Compound; Symmetry; Case; Method; Remark; Result
RuZn2Si; -; (10-10) film, about 10 Å thick (on the ordered crystal's own axes), with Fe for the outermost Ru; PBEsol; -; net magnetization 0.12 μB per atom
BaGa3Al; I4mm; (100) surface, 13.6 Å film; WC; -; theoretical energy band gap 0.00 eV
Mo3ZrC2N2; C2/m; C(N)× center, 32-atom simulation cell; r2SCAN; -; DOS near EF (about ±0.4 eV) 0.314 states/eV per atom
calcium iridate (CaIrO3); R-3; (0001)-oriented surface, 9.7 Å slab; r2SCAN; -; net magnetization 0.20 μB per atom
GaCuSrN(100); P4/nmm; 11.2 Å slab; OFR2; -; workfunction 2.67 eV
Ti5Se4(101); I4/m; 9.7 Å slab; r2SCAN; -; DOS near EF (about ±0.2 eV) 0.866 states/eV per atom
AlInCu2Ni2Ti2; P-4m2; Cu(Ti)× center (14-fold site), 32-atom simulation cell, with respect to the elemental phases; SG4; doubtful: it includes the strain energy of another functional's geometry; defect formation energy 1.37 eV
In4NP2As; Pmm2; -; MGGAC; -; DOS near EF (about ±0.4 eV) 0.031 states/eV per atom